Compound & Method & Remark & Result \\
\hline
Pt5Ga3 on Ge(111) & r²SCAN with HSE06 band edges & this method failed its lab check & electron injection barrier 0.59 eV; hole injection barrier 0.07 eV \\
cubic ZnS(100)/tetragonal HfO$_{2}$(100) heterojunction & r²SCAN+rVV10 with HSE06 band edges & - & valence-band edge of ZnS above that of HfO$_{2}$ 2.05 eV; conduction-band edge of ZnS above that of HfO$_{2}$ -0.85 eV \\
Ag(001)/BN(0001) (layered boron nitride type) & r²SCAN+rVV10 with HSE06 band edges & - & electron injection barrier 2.81 eV \\
perovskite Ti$_{3}$AlC(111) on cubic Si(111) & r²SCAN+rVV10 & - & smallest cross-interface atomic separation 2.48 Å \\